Computed values

DFT (PBE) run on CdHgSeTe (P3m1), -2% biaxial strain in the (0001) plane finished: mean atomic volume = 32.7 Å³/atom
optB86b-vdW run on TiNbN₂ (P4/mmm, no. 123) finished: mean atomic volume = 10.1 Å³/atom
GFN1-xTB (tight binding) run on ordered W₀.₅Mo₀.₅S₁.₂₅Se₀.₇₅ (P3m1, no. 156) (remark: doubtful: it relaxed to a cell whose proportions differ from the given one's by over 8%) finished: mean atomic volume = 18.0 Å³/atom
rSCAN run on YGaAl₂N₄ (P3m1, no. 156) finished: mean atomic volume = 12.4 Å³/atom